Simulation summary

[r2SCAN] Sc6Os7Al16 [Fm-3m]: states at the Fermi level = 0.44 per eV per atom